Computed values

## As in place of Si at the interface of Ti5Si3(10-11) on Si(001), 0.56×10¹⁴ per cm²
DFT (r2SCAN) results
remark: another sort of site lies lower; an idealized interface; this method failed its lab check
n-SBH shift relative to the undoped interface: 0.00 eV

## substitutional Te on the N site at the TiN(111)/GaN(10-10) interface, 3.03×10¹⁴ cm⁻²
hybrid DFT (HSE06) results
remark: the contact is strongly strained; the reference site may not be converged; a lone dopant may differ; an idealized interface; the same calculation in r2SCAN failed its lab check on Si and Ge
ΔE_seg (GaN bulk → interface): -3.84 eV
ΔE_seg (TiN bulk → interface): -4.76 eV
solute energy within TiN referenced to that within GaN: 0.92 eV

## I4/m Nb5Se4(100) on Fd-3m ScNi2(110)
r2SCAN+rVV10 results
ideal work of separation (W_sep): 1.56 J/m^2
minimum interfacial distance: 2.40 Å
contact potential difference (CPD): 0.03 eV

## P4/mmm TiAl(101) on Fm-3m SrPo(100)
r2SCAN+rVV10 results
minimum interfacial distance: 2.97 Å
interface dipole potential step ΔV: 1.31 eV

## crystalline W3YN4/alumina gate stack
r2SCAN with HSE06 band edges results
remark: a learned potential made the glass; doubtful
Φ_Bp: 4.629 eV

## monoclinic gallium oxide (100)/cubic magnesium oxide (100) interface
r2SCAN+rVV10 with dielectric-dependent hybrid r2SCAN band edges results
remark: this method missed its lab check
VBO (Ga2O3 − MgO): -0.13 eV
CBO (Ga2O3 − MgO): -3.42 eV

## K0.5Ag0.5NbO3/potassium tantalate heterojunction, pseudomorphic on KTaO3(001)
a dielectric-dependent hybrid+SOC results
remark: this method failed a lab check: barrier for electrons
CBO (KTaO3 − K0.5Ag0.5NbO3): 0.600 eV

## F-43m BeTe(110) on I-42d CuGaSe2(110)
r2SCAN+rVV10 with HSE06 band edges results
VBO (BeTe − CuGaSe2): 0.20 eV

## crystalline HfZr/alumina gate stack, with 4.5 O/nm² at the interface
DFT (r2SCAN) results
remark: a learned potential made the glass; this method failed its lab check
EWF: 3.411 eV

## R-3c AlF3(10-14) on Fm-3m Al(110)
r2SCAN+rVV10 results
remark: this method missed its lab check
out-of-plane static permittivity of the film's bulk crystal: 4.94
ion-clamped dielectric constant of the film's bulk crystal perpendicular to the film plane: 1.98

## monoclinic yttrium orthosilicate (10-1)/rhombohedral AgScO2(01-12) interface
r2SCAN+rVV10 with HSE06 band edges results
VBO (Y2SiO5 − AgScO2): -1.46 eV
CBO (Y2SiO5 − AgScO2): 1.58 eV

## rhombohedral aluminum fluoride (01-12) with a cubic lithium sulfide (111) overlayer
r2SCAN+rVV10 results
ideal work of separation (W_sep): 0.30 J/m^2
minimum interfacial distance: 1.85 Å
interface dipole potential step ΔV: 0.05 eV

## Gd3Si5 on Si(001), with segregated Te
DFT (r2SCAN) results
γ_int: 0.92 J/m^2

## SiO2/Si(110):Se_Si, interface site, abrupt model, 1.59×10¹⁴ cm⁻²
hybrid DFT (HSE06) results
remark: another sort of site lies lower; an idealized interface; this method failed its lab check
segregation energy from bulk Si: -1.33 eV
electron potential energy step due to the dopant, SiO2 side minus Si side: 0.00 eV

## VSn2 on SiGe(110)
r2SCAN with HSE06 band edges results
remark: this method failed its lab check
Φ_Bn: 0.82 eV
Φ_Bp: 0.21 eV

## F-43m GaAs(110) on P-4m2 AlGaAs2(112) [zincblende (110)], fit 2
r2SCAN+rVV10 with HSE06 band edges results
remark: not checked against measurements
VBO (GaAs − AlGaAs2): 0.29 eV
CBO (GaAs − AlGaAs2): -0.15 eV
observed: the interface of GaAs with Ga0.5Al0.5As: valence band offset 210 meV (in size, deduced from two-dimensional hole gas at modulation-doped heterojunction)

## cubic potassium selenide (110)/cubic rubidium hydride (100) interface
r2SCAN+rVV10 with HSE06 band edges results
VBO (K2Se − RbH): 0.20 eV
CBO (K2Se − RbH): -0.74 eV

## Ga in place of Si at the interface of SiO2 on Si(001), abrupt model, 1.69×10¹⁴ per cm²
DFT (r2SCAN) results
remark: a nearly equal site gives another shift; energies inside the insulator are largely the cost of charging the slab; an idealized interface; this method failed its lab check
energy on the substitutional site in the interior of Si relative to the main interface site: 0.08 eV
energy at the substitutional site in the sixth Si atomic layer relative to the main interface site: 0.04 eV
E_rel (substitutional, Si atomic layer 3, main interface site = 0): 0.00 eV
dopant energy on the Si lattice site in the second Si atomic layer from the interface, relative to the primary interface site: 0.02 eV
energy of the substitutional solute in the first atomic layer on the Si side, relative to the primary interface site: 0.87 eV
energy at the Si site in bulk SiO2 relative to the main interface site: 4.61 eV

## lead zirconate/barium zirconate heterojunction, pseudomorphic on PbZrO3(001)
a dielectric-dependent hybrid+SOC results
VBO (PbZrO3 − BaZrO3): 1.019 eV
calculated bandgap of PbZrO3: 3.495 eV
calculated bandgap of BaZrO3: 5.262 eV

## crystalline W3TiN4/alumina gate stack
DFT (r2SCAN) results
remark: a learned potential made the glass; this method failed its lab check
EWF: 5.116 eV

## crystalline Nb3Zr/hafnium silicate gate stack, with 4.5 O/nm² at the interface
DFT (r2SCAN) results
remark: a learned potential made the glass; this method failed its lab check
EWF: 3.917 eV

## In0.375Ga0.625As0.375Sb0.625/gallium antimonide heterojunction, pseudomorphic on GaSb(001)
HSE06+SOC results
CBO (GaSb − In0.375Ga0.625As0.375Sb0.625): 0.446 eV
VBO (In0.375Ga0.625As0.375Sb0.625 − GaSb): -0.141 eV
calculated bandgap of In0.375Ga0.625As0.375Sb0.625: 0.284 eV
calculated bandgap of GaSb: 0.589 eV

## tetragonal Ga2AsP(100) [zincblende (110)] with a tetragonal V3S(110) overlayer
r2SCAN+rVV10 results
minimum interfacial distance: 2.33 Å
interface dipole potential step ΔV: -0.62 eV

## tetragonal lead fluorobromide (001) with an orthorhombic strontium hafnate (010) overlayer
r2SCAN+rVV10 results
ideal work of separation (W_sep): 0.52 J/m^2
minimum interfacial distance: 2.96 Å
interface dipole potential step ΔV: 0.68 eV

## c-BN(110)–TiRu interface
r2SCAN with HSE06 band edges results
remark: this method failed its lab check
Φ_Bn: 2.98 eV
Φ_Bp: 2.80 eV

## titanium disulfide–monolayer bismuth oxyiodide interface
r2SCAN+rVV10 with HSE06 band edges results
remark: this method failed a lab check: a barrier's change between two contacts, against spectra
Φ_Bp: 1.026 eV

## gallium nitride/In0.125Al0.4375Ga0.4375N heterojunction, pseudomorphic on GaN(0001)
HSE06+SOC results
remark: this method failed a lab check: barrier for holes
VBO (GaN − In0.125Al0.4375Ga0.4375N): 0.212 eV

## cadmium sulfide/Zn0.5625Mg0.4375Se heterojunction, pseudomorphic on InP(001)
HSE06+SOC results
CBO (Zn0.5625Mg0.4375Se − CdS): 0.840 eV
VBO (CdS − Zn0.5625Mg0.4375Se): -0.287 eV
calculated bandgap of CdS: 2.092 eV
calculated bandgap of Zn0.5625Mg0.4375Se: 2.645 eV

## zinc oxide (10-10)–iridium oxide interface
r2SCAN with HSE06 band edges results
remark: this method failed its lab check
Φ_Bn: 0.98 eV
Φ_Bp: 1.52 eV

## copper(001) bonded to ruthenium dioxide (110)
r2SCAN+rVV10 results
separation work: 2.18 J/m^2
min(W_sep, 2γ_metal): 2.18 J/m^2
contact angle: 86 °
equilibrium interfacial distance d_0: 1.36 Å

## interfacial Pt occupying the Ti site in the C54-TiSi2(111)/Si(001) contact, 1.12×10¹⁴ cm⁻²
hybrid DFT (HSE06) results
remark: another sort of site lies lower; an idealized interface; the same calculation in r2SCAN failed its lab check
electron Schottky barrier height: 0.66 eV
SBH for holes: 0.49 eV

## crystalline NbAlC2 on amorphous ZrO2
DFT (r2SCAN) results
remark: a learned potential made the glass
Φ_m,vac (separated metal slab): 4.345 eV
work per unit area to separate the interface without relaxation: 2.854 J/m^2